r²SCAN+rVV10 shifted to the HSE06 gap run on (Cl3)(AsF6) in P21/c, #14 finished: refractive index n_b at 589 nm = 1.58, 589 nm refractive index along an indicatrix axis inclined at 22° to a = 1.59, refractive index n for 589 nm light polarised at 57° to the c axis = 1.84